Calculated properties

isotropic Eliashberg theory in PBEsol gives HfSiS (P4/nmm) a superconducting Tc within the isotropic approximation to Eliashberg theory of 0.0 K.
isotropic Eliashberg theory in PBEsol gives Ra2CuCd (#160) a superconducting Tc within the isotropic approximation to Eliashberg theory of 0.0 K.